Computed values

r²SCAN gives Co6RhPt (space group Fm-3m) an E_f of -0.04 eV atom⁻¹.
r²SCAN+rVV10 predicts that tetragonal In2CaTe4 (space group P4/nbm, tetragonal) has an E_f of -0.81 eV atom⁻¹.
r²SCAN gives monoclinic Fe2Ho2Ge2C (space group C2/m, monoclinic) an E_f of -0.59 eV atom⁻¹.
r²SCAN+U+rVV10 predicts that tetragonal FeCs3I5 (space group I4/mcm, tetragonal) has an E_f of -1.36 eV atom⁻¹.
r²SCAN+rVV10 gives monoclinic Mg4Si2O8NH3 (space group Cm, monoclinic) an E_f of -2.41 eV atom⁻¹.
r²SCAN+rVV10 predicts that trigonal Bi5Sn3Sc (space group P3m1, trigonal) has an E_f of -0.16 eV atom⁻¹.
r²SCAN gives Sc4ZrN2 (space group I4/mmm) an E_f of -1.20 eV atom⁻¹.
r²SCAN+rVV10 predicts that trigonal CoSb2Te5 (space group P3, trigonal) has an E_f of -0.08 eV atom⁻¹.
r²SCAN gives triclinic WCu2O6 (space group P-1, triclinic) an E_f of -1.33 eV atom⁻¹.
r²SCAN predicts that tetragonal Nb3C3Sb (space group P4/mmm, tetragonal) has an E_f of -0.38 eV atom⁻¹.
r²SCAN predicts that orthorhombic AlInZn3N4 (space group Pbca, orthorhombic) has an E_f of -0.36 eV atom⁻¹.
r²SCAN gives tetragonal CuSrLiO2 (space group I4/mmm, tetragonal) an E_f of -1.77 eV atom⁻¹.
In experiments on CoF2 (P42/mnm), the formation enthalpy is -692 kJ/mol (single crystal, 298 K). r²SCAN+U gives orthorhombic CoF2 (space group Pbca, orthorhombic) an E_f of -2.32 eV atom⁻¹.
r²SCAN+U gives triclinic TaFeAcSrO6 (space group P-1, triclinic) an E_f of -3.16 eV atom⁻¹.
r²SCAN gives orthorhombic MnScB3C (space group Pbam, orthorhombic) an E_f of -0.52 eV atom⁻¹.
r²SCAN gives Ta3Fe2Si (space group Fd-3m) an E_f of -0.31 eV atom⁻¹.